Calculated properties

With HSE06, we obtain for near-interfacial V_O in a stack of nitrided SiO2 on the polar basal planes of 4H-SiC (4.3 Å into the amorphous SiO2 from interface 2, the C face, (000-1), of 4H-SiC against nitrided SiO2, at a site bonded to 2 Si) (remark: one site in one model; a metastable level; not converged with the cell's size; this method missed its lab check) a trap energy ET − EV for the +2/+1 transition, with EV of 4H-SiC of 1.00 eV, a thermodynamic charge-transition level ε(+2/+1) below the conduction-band minimum of 4H-SiC of 2.14 eV, an ε(+2/+1) − E_VBM, a-SiO2 of 3.31 eV and a (+2/+1) charge transition level below the CBM of amorphous SiO2 of 4.17 eV.